pristine tungsten (100) surface, one impact of a neutral 8 eV He atom, incident along the normal, on a line that passes 1.18 Å from W at the top and 1.37 Å from W 1.5 Å below the top, slab at 0 K, depths below the host's highest atom, negative above it by r2SCAN molecular dynamics (remark: one trajectory, not a mean) -> increase in potential energy at t = 23.8 fs 5.51 eV, increase in potential energy at t = 25.9 fs 6.56 eV, increase in potential energy at t = 37.1 fs 3.65 eV, increase in potential energy at t = 45.8 fs 1.18 eV, increase in potential energy at t = 53.2 fs 0.52 eV, increase in potential energy at t = 60.3 fs 0.55 eV
Si0.5Ge0.5(100)-(2×1), with one H on each dimer atom, then modified (added HCl: 4.9 per nm²), recoil ejection of GeH2 from the surface, kick along the outward normal to the group GeH2 as a whole, which has 1 Ge-Si and 1 Ge-Ge bonds to the surface and whose Ge lies 3.36 Å below the highest atom, 1.22 nm² cell at 0 K, one trajectory after a recoil of 5.831 eV by r2SCAN molecular dynamics -> increase in potential energy at t = 241.94 fs 4.62 eV, increase in potential energy at t = 303.91 fs 4.47 eV, increase in potential energy at t = 371.77 fs 4.48 eV, increase in potential energy at t = 445.34 fs 4.50 eV, increase in potential energy at t = 515.44 fs 4.32 eV